Calculated properties

r2SCAN predicts that Ta2RuB2 (space group P4/mnc) has a 5d-projected local density of states at the Fermi level per eV per tantalum atom of 0.60, a 4d-projected local density of states at the Fermi level per eV per ruthenium atom of 0.71 and a 2p-projected local density of states at the Fermi level per eV per boron atom of 0.091.
r²SCAN+rVV10 gives KLiScBr5 (space group C2/c) a ⟨V_Bader⟩(K) of 22.9 Å^3, a ⟨V_Bader⟩(Li) of 3.8 Å^3, a ⟨V_Bader⟩(Sc) of 10.4 Å^3 and a ⟨V_Bader⟩(Br) of 40.9 Å^3.
r²SCAN+rVV10 predicts that LiCaAcSe3 (space group P21/m) has a me* of 0.51 m_0.
r2SCAN predicts that ScPd5Sn (space group P4/mmm) has an average volume per atom of 17.1 Å^3/atom.
r²SCAN+rVV10 gives GeSe (space group I4/m) a mean Bader effective charge QB of Ge of 0.66 e and a mean Bader effective charge QB of Se of -0.66 e.
r2SCAN gives La3Ni7Au2 (space group R-3m) a Ni–Ni nearest-neighbor distance of 2.52 Å, a nearest-neighbour bond length d(Ni–Au) of 2.65 Å, a nearest-neighbour bond length d(La–Ni) of 2.93 Å and a nearest-neighbour bond length d(La–Au) of 3.01 Å.
r²SCAN+rVV10 gives K2ScP2S7 (space group P-1) a B0 of 25 GPa.
r2SCAN gives Sr3Pd2Sn9 (space group Immm) a reflectivity at 450 nm of 60 %, a reflectivity at 550 nm of 60 %, a reflectivity at 633 nm of 61 % and a reflectivity at 650 nm of 62 %.
r²SCAN+U gives CsRb5ZnFeO5 (space group Cm) an AFM–PM transition temperature TN of 0.90 K, a mean-field estimate of the ordering temperature of 3.3 K, a Curie–Weiss temperature of -2.6 K, a magnon bandwidth W of 0.50 meV and a highest magnon speed of 0.40 km s⁻¹.
r²SCAN+rVV10 gives Rb3K3Se4S2 (space group P-62m) a S–S nearest-neighbor distance of 2.14 Å, a Se–Se nearest-neighbor distance of 2.40 Å, a nearest-neighbour bond length d(Rb–S) of 3.28 Å and a nearest-neighbour bond length d(K–S) of 3.33 Å.
r2SCAN predicts that KBa2LaF8 (space group I-4m2) has a formation energy of -4.09 eV per atom.
r2SCAN predicts that CaFe12B6 (space group R-3m) has a magnetization M of 1.40 μ_B/atom.